First-principles data

optB88-vdW//rev-vdW-DF2 run on SiH3 adsorbed on Si-terminated PtSi(011) (axes b < a < c) precovered with 6.3 Cl per nm², 1.58 nm² cell (remark: the same calculation in rev-vdW-DF2 missed its lab check on clean surfaces; the surface itself rearranges) finished: formation energy referenced to gas-phase SiH₄ and H₂ = -0.32 eV, adsorption energy penalty vs. the clean surface (positive = weaker binding) = 0.58 eV
DFT-r2SCAN run on interstitial O near the interface of amorphous HfO2 on amorphous In2O3, 1.7 Å into the amorphous HfO2 from interface 2, bonded to 2 In + 1 O at charge +2, bonded to 2 Hf + 1 In at charge -2, Fermi level at the VBM of amorphous In2O3, against O2 molecules (remark: one site in one model; not converged with the cell's size; not checked against measurements) finished: E_form(q = 0) = 0.66 eV
HISS run on oxygen vacancy (V_O) in amorphous indium gallium tin oxide with In:Ga:Sn = 1:1:1, mean over sites, E_F = E_CBM, vs. ½O₂ (remark: a learned potential made the glass; not checked against measurements; some of its traps are shallow in r2SCAN, and may ionise in a larger cell) finished: E_form, charge state 0 = 3.54 eV
rev-vdW-DF2 run on HCO adsorbed on Mo(110) precovered with 2.9 (CH3)3CN per nm², 1.75 nm² cell (remark: this method missed its lab check on clean surfaces) finished: formation energy (gas-phase references: CH₄, H₂O, H₂) = 0.55 eV
rev-vdW-DF2 run on CH₂CH adsorbate on D0₂₃-type ZrAl₃(110), Al termination (remark: this method missed its lab check) finished: formation energy referenced to gas-phase CH₄ and H₂ = 1.88 eV
optB88-vdW//rev-vdW-DF2 run on BH₂ adsorbed on the Ir(111) surface precovered with 7.8 × 10^14 Cl atoms/cm², cell cross-section 1.03 nm^2 (remark: the same calculation in rev-vdW-DF2 missed its lab check on clean surfaces; the layer rearranges into a higher form than its reference, and a lower one may exist; an adsorbed state may be short-lived; the search may have missed a lower arrangement of the layer) finished: formation energy referenced to gas-phase BH₃ and H₂ = -1.36 eV, adsorption energy penalty vs. the clean surface (positive = weaker binding) = 0.66 eV
optB88-vdW//rev-vdW-DF2 run on SiH₃SiHSiH₃/NiSi(111) adsorption system (Ni/Si-terminated, 1.7 CH₂CHCH₂/nm² preadsorbed), cell cross-section 1.16 nm^2 (remark: the same calculation in rev-vdW-DF2 missed its lab check on clean surfaces) finished: formation energy referenced to gas-phase SiH₄ and H₂ = -1.23 eV, adsorption energy penalty vs. the clean surface (positive = weaker binding) = -0.03 eV
RPBE//rev-vdW-DF2 run on C₂H₅ adsorbed on the (111) face of rhodium with an existing adlayer of 1.9 acac/nm², 1.57 nm² cell, acac: acetylacetonate (remark: the same calculation in rev-vdW-DF2 missed its lab check on clean surfaces) finished: formation energy referenced to gas-phase CH₄ and H₂ = 1.95 eV
HISS run on F on O's site in amorphous In-Ga oxide (In:Ga = 2:1), at an O site originally bonded to In at 2.12 Å, In at 2.15 Å, In at 2.24 Å, In at 2.26 Å, Fermi level at the conduction band minimum, against ½F2 and ½O2 (remark: a learned potential made the glass; not checked against measurements; one site in one model; it settled at another place or with other bonds; includes a lasting rearrangement of the glass) finished: E_form, charge state +1 = -1.27 eV
r2SCAN+rVV10//rev-vdW-DF2 run on Ni(CH2CHCH2)Cp adsorbed on Ni-terminated δ-Ni2Si(100) (axes b < a < c) precovered with 2.9 N(CH3)2 per nm², cell cross-section 1.05 nm^2 (remark: the same calculation in rev-vdW-DF2 missed its lab check on clean surfaces) finished: formation energy relative to gaseous Ni(CH2CHCH2)Cp = -1.60 eV
DFT-r2SCAN run on interstitial oxygen near the interface between amorphous Al₂O₃ and the underlying amorphous InGaZn₄O₇, 0.3 Å into the amorphous Al2O3 from interface 2, bonded to 3 Al at charge 0, bonded to 3 Al at charge -2, Fermi level at the VBM of amorphous InGaZn4O7, against O2 molecules (remark: one site in one model; the defect moves or rebonds away from this site; not converged with the cell's size; not checked against measurements) finished: E_form(q = -1) = 1.26 eV, E_form(q = -2) = 1.87 eV
DD-PBE0 run on Cl_i in a melt-quenched a-InGaZnO₄ model, dT/dt = -270 K/ps during the quench, at a site hosting a chloride anion at q = -1, Cl coordinated to two In (2.53 Å, 2.71 Å), E_F = E_C, ½Cl₂ reference (remark: a learned potential made the glass; not checked against measurements; one site in one model) finished: E_form, charge state -1 = -2.22 eV
r2SCAN+rVV10//rev-vdW-DF2 run on atomic H adsorbed on Al-terminated Al3Ti(110) precovered with 3.6 CH3CH(CH3)O per nm², 1.4 nm² cell (remark: the same calculation in rev-vdW-DF2 missed its lab check on clean surfaces) finished: E_form (ref. H₂(g)) = -0.38 eV, adsorption energy penalty vs. the clean surface (positive = weaker binding) = -0.20 eV
r2SCAN+rVV10//rev-vdW-DF2 run on Hf(MeCp)2(CH3) adsorbed on Hf/N-terminated HfN(100) (remark: the same calculation in rev-vdW-DF2 missed its lab check) finished: E_f [reference phases: Hf(s), CH₄(g), H₂(g)] = 11.01 eV
DFT-r2SCAN run on interstitial O near the interface of amorphous ZrO2 on amorphous Al2O3, 0.9 Å into the amorphous Al2O3 from interface 1, bonded to 2 Al + 1 Zr at charge +2, bonded to 3 Al at charge -2, Fermi level at the VBM of amorphous ZrO2, against O2 molecules (remark: one site in one model; the defect moves or rebonds away from this site; not converged with the cell's size; not checked against measurements) finished: E_form(q = +1) = -0.16 eV
HISS run on interstitial boron near the interface between amorphous Al₂O₃ and the underlying amorphous InGa₃Zn₂O₈, 1.4 Å into the amorphous InGa3Zn2O8 from interface 2, bonded to 4 O at charge +3, bonded to 1 Ga + 2 O at charge +1, Fermi level at the VBM of amorphous InGa3Zn2O8, against α-rhombohedral B (remark: one site in one model; includes a wider rearrangement of the stack; not converged with the cell's size; an unsure charge correction; its depth differs with its charge; not checked against measurements) finished: E_form(q = +3) = -12.53 eV